Calculations on monoclinic Ni₄Ga₄SiGe (C2/m, no. 12) with HSE06 yield an average volume per atom of 13 Å³/atom. With PBEsol, we obtain for tetragonal TiIrAgAl₆ (P4mm, no. 99) an average volume per atom of 18 Å³/atom. With PBEsol, we obtain for tetragonal YPtAuAg (I4̄m2, no. 119) (+1% uniaxial strain along [001]) a lowest zone-center optical phonon frequency (negative if imaginary) of 92.76 cm-1. With r²SCAN+D4, we obtain for BiGaO3 (Pcca) a lowest zone-center optical phonon frequency (negative if imaginary) of 23.83 cm-1, an ε∞ (isotropic average) of 4.792 and a long-wavelength index of refraction (isotropic average) of 2.189. With r²SCAN+D3(BJ), we obtain for trigonal HfSSe (P3̄m1, no. 164) a crystallographic density Dx of 6.744 g cm⁻³, a mean nearest-neighbour distance of 2.583 Å, a cell parameter a of 3.689 Å, a lattice parameter c of 12.09 Å and an average distance from the Hf site to its 6 nearest neighbors of 2.604 Å. Experiment gives it a = 3.682 Å (CdI2 type). Calculations on tetragonal NbPd₂ (I4/mmm, no. 139) with TM yield a D(E) averaged from about 0.2 eV below to about 0.2 eV above EF of 0.716 states/eV per atom and an average electron speed at the Fermi level of 3.272 10⁵ m/s. With r2SCAN, we obtain for tetragonal Ca₄AsSbO (I4mm, no. 107) an E_form of -1.9 eV atom⁻¹. With HSE06, we obtain for hexagonal Mg₃Pt₂AuGa₃ (P6̄2m, no. 189) (remark: doubtful) a D(E) averaged from about 0.2 eV below to about 0.2 eV above EF of 0.299 states/eV per atom. With GLLB-SC, we obtain for tetragonal GeSi₅ (I4̄m2, no. 119) a calculated direct gap Eg,dir of 1.030 eV. Calculations on PbSi7C8 (P-4m2) with PBEsol (remark: doubtful) yield an εs of 12. With PBEsol, we obtain for orthorhombic MgSiO₃ (Ibam, no. 72) (+3.38% shear strain between [001] and [010]) a calculated direct gap Eg,dir of 4.627 eV. Experimentally, unstrained MgSiO3 (enstatite, Pbca) has a band gap of 8.8 eV (300 K, normal-incidence specular reflectance). Calculations on Li2MgBr4 (Cmmm) with MACE-MPA-0 (machine-learned potential) yield a lowest zone-center optical phonon frequency (negative if imaginary) of 59.00 cm-1. Calculations on orthorhombic NbV₃Ni₈ (Immm, no. 71) (+1% biaxial strain in the (001) plane) with CHGNet 0.3.0 (machine-learned potential) yield an average volume per atom of 12 Å³/atom. Calculations on Hf4Si3Ge (Pm) with PET-MAD-S 1.6 (machine-learned potential) yield an isotropic aggregate VS of 2.783 km s⁻¹ and a θD from the mean sound velocity of 356.4 K. With r²SCAN+rVV10+SOC, we obtain for monoclinic SnSeS₄ (P2/m, no. 10) (remark: doubtful) an electron effective mass of 0.39 m₀. Calculations on orthorhombic VWAl (Cmcm, no. 63) with HSE06 yield a D(E) averaged from about 0.2 eV below to about 0.2 eV above EF of 0.305 states/eV per atom. Calculations on tetragonal AgPd (I4₁/amd, no. 141) with WC yield an average volume per atom of 16 Å³/atom. Calculations on AgAl3 (P21/m) with LDA yield an average volume per atom of 16 Å³/atom. With PET-OMat-S (machine-learned potential), we obtain for Ga5N2As3 (I-4m2) (remark: without LO-TO splitting) a highest optical phonon frequency at Γ of 454 cm-1. Calculations on rhombohedral SnIn₂Se₄ (R3̄m, no. 166) with LDA yield an incompressibility of 41 GPa. With r2SCAN, we obtain for MoSi2-type OsAl₂ a cell parameter a of 3.156 Å, a lattice parameter c of 8.304 Å, a crystallographic density Dx of 9.806 g cm⁻³ and a mean nearest-neighbour distance of 2.603 Å. When OsAl2 (I4/mmm) is measured, a = 3.162, c = 8.302 Å (MoSi2 type). Calculations on Heusler Co₂FeSn with r2SCAN yield an average volume per atom of 13 Å³/atom. Calculations on orthorhombic SrPb₄Se₂S₃ (Immm, no. 71) with HSE06 yield an E_form of -0.9 eV atom⁻¹. Calculations on rhombohedral Nb₅V₂ (R3̄m, no. 166) with PBEsol yield an average volume per atom of 16 Å³/atom. Calculations on monoclinic Ba₂CaNbO₆ (C2/m, no. 12) (-1.5% uniaxial strain along [100]) with HSE06 yield an average volume per atom of 15 Å³/atom. Calculations on monoclinic Ba₂CdIn₂O₆ (C2/m, no. 12) with HISS yield a lowest zone-center optical phonon frequency (negative if imaginary) of -102.8 cm-1. Calculations on tetragonal MnFeIn₂ (P4/mmm, no. 123) with PBEsol yield a D(E) averaged from about 0.4 eV below to about 0.4 eV above EF of 0.825 states/eV per atom, a spin polarisation in the vicinity of the Fermi level of -43.27 %, a max. Γ phonon freq. (computed cell) of 246.8 cm-1 and a maximum atom-resolved spin moment of 3.216 μB. Calculations on trigonal Al₃P₂As (P3m1, no. 156) (-0.75% uniaxial strain along [1-100]) with PBEsol yield a calculated direct gap Eg,dir of 2.330 eV. With r²SCAN-L, we obtain for tetragonal Sr₂Ca₂As₂S (I4/mmm, no. 139) an average volume per atom of 30 Å³/atom. With PBEsol, we obtain for tetragonal Ta₅Rh (P4/mmm, no. 123) (+1% biaxial strain in the (001) plane) (remark: without LO-TO splitting) a highest optical phonon frequency at Γ of 186 cm-1. With WC, we obtain for orthorhombic In₃SbS₂ (Immm, no. 71) (at 0.5 GPa) a calculated band-gap energy of 0.0 eV. Calculations on triclinic Cu₂InAlTe₂Se₂ (P1, no. 1) with HSE06 yield a calculated band-gap energy of 1.5 eV.